Simulation summary

Calculations on Sc on the Nb site in B-diniobium pentoxide with HSE06 (remark: a further charge may be stable) yield a highest stable charge of 0.00 e and a lowest stable charge of -2 e. Calculations on gaseous ReO3Me with PBE0-D3(BJ) yield a Re-O distance (centre to ligand) of 1.690 Å, a Re-C distance (centre to ligand) of 2.067 Å, an intrinsic atomic orbital charge on the central Re of 1.98 e and a Bader charge on the central Re of 2.70 e. Calculations on a Zn atom (bonded to 4 O; to 5 O without the defect; 1.90 Å from the defect) at an O vacancy (charge 0; the missing O was bonded to 1 In, 1 Ga and 2 Zn; nearest metals Ga at 1.7 Å, In at 1.8 Å, Zn at 1.9 Å, Zn at 2.8 Å and Zn at 2.9 Å) in In-Ga-Zn oxide (amorphous, 5:1:6 metal atomic ratio) with LAK on r2SCAN geometries (remark: such values missed their lab check; a learned potential made the glass) yield a quadrupole coupling C_Q of ⁶⁷Zn of -12.5 MHz. With r2SCAN-D4//ωB97X-D3(BJ), we obtain for gaseous HNsBu2 (name: di-sec-butylamine) (remark: this method's mean absolute error is over its lab check's limit) a vertical ionization energy of 7.98 eV. Calculations on a complex of C on the Si site and Ge on the Si site in α-quartz silicon(IV) oxide (#154) (charge +1, C1 symmetry, local vibrational mode: the 2nd highest of 2) with PBEsol at r2SCAN's lattice (remark: its lab check passed, but had no case like this) yield a harmonic wavenumber of 1459 cm-1. With r²SCAN, we obtain for an O atom (bonded to 4 In; 2.42 Å from the defect) at an O vacancy (charge 0; the missing O was bonded to 4 In; nearest metals In at 1.7 Å, In at 2.1 Å, In at 2.5 Å, In at 2.6 Å and Ga at 3.8 Å) in amorphous In-Ga mixed oxide with a molar In-to-Ga ratio of 1:1 (remark: not checked against measurements; a learned potential made the glass; includes a lasting rearrangement of the glass; with the core hole its sign may differ) an initial-state O 1s binding-energy shift (relative to its element's mean in the defect-free film) of 0.01 eV and an initial-state O 1s binding-energy shift (relative to the same atom without the defect) of -0.01 eV. Calculations on MgCp2 adsorbed on Si0.5Ge0.5(100)-(2×1), with one H on each dimer atom (molecularly adsorbed at 0.82 per nm²) with r2SCAN+rVV10 (remark: one random arrangement of the alloy) yield a net Bader charge on the adsorbate of -0.01 e and a vacuum level shift on adsorption of -0.14 eV. Calculations on a complex of Ga on the In site and a vacancy on the In sublattice in cubic diindium trioxide (charge 0, spin 1/2, on the In site with 6 O at a mean 2.19 Å and the In site with 6 O at a mean 2.19 Å, about C1 symmetry, nucleus: Ga with 5 O at 1.88 to 2.12 Å, part of the defect, 3.3 Å from the atom with the most spin) with DD-PBE0 on HSE06 geometries yield a quadrupole coupling eQVzz/h of ⁶⁹Ga of -14.9 MHz and a net spin on the atom (in its Voronoi cell) of 0.000 electrons.